DFT results

disilicon dinitride oxide (Si2N2O) in Cmc21, sinoite structure, axes c < b < a, shear on (100) along [001], other stresses relaxed by r2SCAN => stiffness of the softest long-wavelength acoustic wave (at 31.5% shear strain) 7.7 GPa